Pd7In (space group I4/mmm) by r2SCAN → density ρ 11.57 g/cm³, formation energy with respect to competing phases 9 meV per atom, cohesive energy Ec 4.14 eV/atom, electronic density of states at the Fermi level N(EF) 1.21 per eV per atom
NaAg7Cr8Zr8S32 (space group Fmm2) by r2SCAN → density ρ 4.22 g/cm³, formation energy with respect to competing phases 15 meV per atom, cohesive energy Ec 4.59 eV/atom